{"compound": "α-cristobalite SiO₂(101) with a single-silanol surface concentration of 4.9 × 10¹⁴ cm⁻²", "system": "reaction O-Zr(NEtMe)(OH)2* + H2O → O-Zr(OH)3* + HNEtMe (co-reactant's ligand exchange; following O-H* + Zr(NEtMe)4 → O-Zr(NEtMe)3* + HNEtMe and then O-Zr(NEtMe)3* + H2O → O-Zr(NEtMe)2(OH)* + HNEtMe and then O-Zr(NEtMe)2(OH)* + H2O → O-Zr(NEtMe)(OH)2* + HNEtMe; the grafted Zr is bonded to one O and one OH of the surface), 1.63 nm² cell", "method": "r2SCAN+rVV10", "highest occupied level of the slab (before the step, relative to vacuum) [eV]": -5.42, "lowest unoccupied level of the slab (before the step, relative to vacuum) [eV]": -1.33, "change in the cell's outward dipole (at the transition state, from the surface before the step) [e Å]": 0.12}
{"compound": "F/Si(100)-(2×1) with F-Si-Si-F dimers", "system": "etch step (*Si)2SiF2 + Cl2(g) → (*Si)SiClF2 + *SiCl (Cl2 breaking the Si-Si back bond; once the site has reacted with 1 F2), 1.18 nm² cell", "method": "r2SCAN+rVV10", "remark": "its k-points omit Γ, so the gap may be too wide", "highest occupied level of the slab (before the step, relative to vacuum) [eV]": -6.76, "lowest unoccupied level of the slab (before the step, relative to vacuum) [eV]": -5.31}